Calculated properties

Ti2VFe (P4/mmm)
functional: HSE03
theoretical band gap Eg: 0.00 eV

orthorhombic aluminium vanadate (AlVO4) (Pnc2, No. 30), S_O (next to 2 Al and 1 V), 1 in 16
functional: HSE
lattice constant a: 4.734 Å
b lattice parameter: 4.512 Å
unit-cell edge length c: 5.623 Å
avg. dopant–NN distance (3 neighbors): 2.329 Å
relative variation of the volume per atom: 8.513 %